Computed values

Sr3ScZr2As6 (C2/m, no. 12) by r2SCAN+rVV10 → strontium 4d density of states at the Fermi energy per eV per strontium atom 0.12, scandium 3d density of states at the Fermi energy per eV per scandium atom 0.11, zirconium 4d density of states at the Fermi energy per eV per zirconium atom 0.13, arsenic 4s density of states at the Fermi energy per eV per arsenic atom 0.003, arsenic 4p density of states at the Fermi energy per eV per arsenic atom 0.34
Y2IrAu3Al4 (P-4m2, no. 115) by r2SCAN → yttrium 4d density of states at the Fermi energy per eV per yttrium atom 0.78, iridium 5d density of states at the Fermi energy per eV per iridium atom 0.83, gold 5d density of states at the Fermi energy per eV per gold atom 0.13, aluminum 3p density of states at the Fermi energy per eV per aluminum atom 0.34
SrMn3Ge2 (P63/mmc, no. 194) by r2SCAN → strontium 4d density of states at the Fermi energy per eV per strontium atom 0.28, manganese 3d density of states at the Fermi energy per eV per manganese atom 0.34, germanium 4s density of states at the Fermi energy per eV per germanium atom 0.011, germanium 4p density of states at the Fermi energy per eV per germanium atom 0.23
Hf3TiAl8 (R3m) by r2SCAN → hafnium 5d density of states at the Fermi energy per eV per hafnium atom 0.49, titanium 3d density of states at the Fermi energy per eV per titanium atom 0.79, aluminum 3p density of states at the Fermi energy per eV per aluminum atom 0.023
YAg3 (Pm-3n, no. 223) by r2SCAN → yttrium 4d density of states at the Fermi energy per eV per yttrium atom 0.051, silver 4d density of states at the Fermi energy per eV per silver atom 0.006
SrPt2SnBi (P21/m) by r2SCAN+rVV10 → strontium 4d density of states at the Fermi energy per eV per strontium atom 0.31, platinum 5d density of states at the Fermi energy per eV per platinum atom 0.30, tin 5s density of states at the Fermi energy per eV per tin atom 0.056, tin 5p density of states at the Fermi energy per eV per tin atom 0.52, bismuth 6s density of states at the Fermi energy per eV per bismuth atom 0.061, bismuth 6p density of states at the Fermi energy per eV per bismuth atom 0.46
SrNiO3 (Pm-3m, no. 221) by r2SCAN+U → strontium 4d density of states at the Fermi energy per eV per strontium atom 0.033, nickel 3d density of states at the Fermi energy per eV per nickel atom 0.14, oxygen 2p density of states at the Fermi energy per eV per oxygen atom 0.73
TiPd4Pt (Cmmm, no. 65) by r2SCAN → titanium 3d density of states at the Fermi energy per eV per titanium atom 0.45, palladium 4d density of states at the Fermi energy per eV per palladium atom 0.37, platinum 5d density of states at the Fermi energy per eV per platinum atom 0.46